Computed values

## tetragonal Ba2AuSb (P4/mmm), point defect Sr_Ba, 25% Sr doping
AM05 results
electronic DOS in a window of about ±0.4 eV centered on the Fermi energy: 0.353 states/eV per atom

## C-type Y2O3, point defect Pd_Y (site 1 of 2), 1-in-16 replacement
DFT-PBEsol results
energy of substitution: 9.19 eV

## HfFe5 (F-43m), neutral C interstitial, 24-atom cell, Fe-rich
r²SCAN+rVV10 results
remark: doubtful: it includes the strain energy of another functional's geometry
formation energy: 1.11 eV

## wolframite-type InVO4 (P2/c), Zr substituting for In, 1 in 4
r²SCAN+rVV10 results
energy of substitution: -5.39 eV

## orthorhombic Hg5Se2Te3 (Imm2)
hybrid DFT (HSE06) results
computed bandgap: 0.00 eV

## CuH6N2Br (C2/c), Pb substituting for Cu, 1 in 4
Hartree-Fock results
total magnetization of the cell: 1 μ_B
maximum local spin moment: 0.244 μ_B

## Pd2Sn (Pnma), Pb substituting for Sn, 1 in 8
hybrid DFT (HSE06) results
energy of substitution: 0.91 eV

## TiVCrMn (F-43m), neutral Cr-on-V antisite, 32-atom cell, from the pure elements
MS-PBEl results
remark: doubtful: it includes the strain energy of another functional's geometry
formation energy: 0.37 eV

## monoclinic Fe2P2O7 (C2/m), (010) surface, 4.0 Å thick film
PET-OMat-S (machine-learned potential) results
specific surface energy: 0.89 J/m²

## trigonal Pt2Ge (P31m), point defect W_Pt (11-fold site), 1-in-18 replacement
DFT-PBEsol results
electronic DOS in a window of about ±0.4 eV centered on the Fermi energy: 0.347 states/eV per atom

## Y3AsS2 (P-3m1), (10-10) surface, 13.6 Å film
r²SCAN+rVV10 results
specific surface energy: 1.41 J/m²

## tetragonal Sr2Pb2Sb2O (I4mm)
DFT-PBEsol results
volume: 28.2 Å³/atom

## orthorhombic MnZn2N3 (Cmc21), (100) surface, 14.1 Å thick film
DFT (r2SCAN) results
remark: not the ground state
average nearest-neighbor distance ⟨dNN⟩: 1.829 angstrom
extent of the slab's atomic coordinates along the surface normal: 12.37 angstrom
minimum nearest-neighbour distance: 1.713 angstrom

## ScPb2BiO6 (P21/c)
r²SCAN+rVV10 results
enthalpy of formation: -1.85 eV/atom

## In3Ga2As4Sb (R3m), Hg substituting for Ga (site 2 of 2), 1 in 8
hybrid DFT (HSE06) results
computed E_LUMO − E_HOMO: 0.000 eV

## monoclinic Mg2Cd3S3Te2 (Cm), point defect As_S (site 2 of 3), 1-in-9 replacement
DFT (r2SCAN) results
energy of substitution: 2.09 eV